DFT results

- Sc2Ag3In3 in #47: DFT (r2SCAN) formation energy per atom -0.27 eV per atom
- YS2Br2 in #2: r2SCAN+rVV10 formation energy per atom -1.49 eV per atom
- YSi4B18C in #12: DFT (r2SCAN) formation energy per atom -0.23 eV per atom
- CaCoRhAs2 in #119: DFT (r2SCAN) formation energy per atom -0.71 eV per atom
- La3Ni4Cu2 in #12: DFT (r2SCAN) formation energy per atom -0.23 eV per atom
- RaSrCuO3 in #12: r2SCAN+U formation energy per atom -2.21 eV per atom
- C17H13NO in P-1: r2SCAN+rVV10 formation energy per atom -0.04 eV per atom
- Cu5(SeO3)4Cl2 in P21/c: r2SCAN+U formation energy per atom -0.87 eV per atom
- K2SrNpSe4 in #10: r2SCAN+rVV10 formation energy per atom -1.81 eV per atom
- Sc3Rh2Pd in #123: DFT (r2SCAN) formation energy per atom -1.01 eV per atom
- Hf6P2N in #12: DFT (r2SCAN) formation energy per atom -1.18 eV per atom
- Eu2Ge in #62: DFT (r2SCAN) formation energy per atom -0.69 eV per atom
- TiVMo in #156: DFT (r2SCAN) formation energy per atom -0.07 eV per atom
- PtCuAuIn in #119: DFT (r2SCAN) formation energy per atom -0.26 eV per atom
- TlPdGaF6 in #149: DFT (r2SCAN) formation energy per atom -2.19 eV per atom
- Hg3MnS2F6 in P-3m1: r2SCAN+U+rVV10 formation energy per atom -1.61 eV per atom
- Cs2Li2CdCl6 in #12: r2SCAN+rVV10 formation energy per atom -1.99 eV per atom
- Y2FeCo in #38: DFT (r2SCAN) formation energy per atom 0.01 eV per atom
- Ca2ScHfSb4 in #10: r2SCAN+rVV10 formation energy per atom -0.99 eV per atom
- La2NiPt4Sb3 in #115: DFT (r2SCAN) formation energy per atom -0.89 eV per atom
- SrRhSi3 in I4mm: DFT (r2SCAN) formation energy per atom -0.62 eV per atom
- NbMnRhGa in #216: DFT (r2SCAN) formation energy per atom -0.36 eV per atom
- CoPt2Ge4 in #12: DFT (r2SCAN) formation energy per atom -0.27 eV per atom
- La8Ir3PdAu4 in #166: DFT (r2SCAN) formation energy per atom -0.85 eV per atom